formula  space group  system  theory  remark  result
CuMgCa  #14  -  HSE06 hybrid DFT  -  computed bandgap energy 0.0 eV
VOBr2  #71  2D form, 1 layer  rVV10  -  net spin moment 0.2 Bohr magnetons per atom
Hg2Cd6PS7  #38  close pair  r²SCAN+D3(BJ)-ATM  doubtful: it includes the strain energy of another functional's geometry  energy of the pair relative to the two isolated defects -0.246 eV
Ga3In4Sr  #123  neutral In-on-Ga antisite (8-fold site), 32-atom cell  HSE06 hybrid DFT  -  density of states within about 0.4 eV of the Fermi energy 0.288 states/eV per atom
NiCoFeMn  #156  -  BEEF-vdW  doubtful: it includes the strain energy of another functional's geometry  enthalpy of formation 0.1 eV/atom
Mn2SCl2  #12  -  HSE06 hybrid DFT  -  computed largest energy gap near the Fermi level 3.828 eV; computed energy gap between occupied and unoccupied states 3.828 eV; largest local spin magnetic moment μ_spin 4.541 μ_B
Sr2In  P31m  neutral In vacancy (9-fold site), 27-atom cell, Sr-rich  PET-OMAD-S (machine-learned potential)  -  ΔE_f 0.2 eV
NiPt2Cs2Se4  #69  -  DFT (PBEsol)  -  computed largest energy gap near the Fermi level 0.710 eV; computed energy gap between occupied and unoccupied states 0.710 eV
SnZr3 (001)  #63  10.3 Å film  DFT (PBEsol)  -  surface formation energy 1.6 J m-2
ZrHf2C2N (11-20)  #156  8.1 Å film  HSE06 hybrid DFT  -  computed bandgap energy 0.0 eV
Hf4Mn2FeCo5  C2/m  -  MACE-MPA-0 (machine-learned potential)  -  transverse sound velocity v_t of the polycrystalline aggregate 2.382 km/s; θ_D^el 330.3 K
SnFrAs  #186  -  DFT (PBEsol)  -  hole effective mass m_h* harmonically averaged over directions 0.204 m_e; G_VRH 15.81 GPa; Hill-averaged Young's modulus 39.59 GPa; elastic stiffness c11 47.43 GPa; elastic stiffness c12 18.65 GPa
Cd4Se3Te  Pm  As substituting for Se (site 3 of 3), 1 in 12  r2SCAN meta-GGA  -  ΔE_sub 2.2 eV
Ti5In4Ga  P4/mmm  -  TM  -  density of states within about 0.2 eV of the Fermi energy 0.803 states/eV per atom
Ga4InAgTe8  #5  -  mBEEF  doubtful: it includes the strain energy of another functional's geometry  enthalpy of formation -0.4 eV/atom
CuRhSiS4  Imma  -  BLYP  -  computed largest energy gap near the Fermi level 0.925 eV; computed energy gap between occupied and unoccupied states 0.925 eV